Computed values

Formula & Symmetry & Method & Result & expt. \\
\hline
hcp Zr & - & PBE & density 6.473 g/cc; mean nearest-neighbor separation 3.193 Å; unit-cell parameter a 3.228 Å; c lattice constant 5.186 Å; mean bond length at the Zr site for 12-fold coordination 3.211 Å & density 6500 kg/m³ (343 K), a = 3.231, c = 5.148 Å (α, hcp, 298 K) \\
MoTeSe & P63mc & LDA & average electron effective mass 0.48 m₀ & - \\